With r²SCAN molecular dynamics, we obtain for the recoil ejection of AlCl3 from the surface of rearranged form of amorphous Al2O3 with OH, then modified (added HCl: 5.4 per nm²) (kick along the outward normal to the group AlCl3 as a whole, which has 1 Al-O bond to the surface and whose Al lies 1.57 Å below the highest atom, 1.11 nm² cell at 0 K) (remark: not checked against measurements; may be off, as the trajectory didn't conserve energy well; a learned potential made the glass) a kinetic energy left in the outward centre-of-mass motion of AlCl$_3$ once free of the surface, estimated for a recoil of 5.273 eV of 0.02 eV.